{"formula": "Pt2SnS6", "sg": "#162", "case": "+2% biaxial strain in the (0001) plane", "xc": "rev-vdW-DF2", "harmonic average of the effective mass of holes over crystal directions [mₑ]": 0.586, "strain energy E_s [meV/atom]": 9.042, "mean biaxial stress (tension positive) [GPa]": 3.421}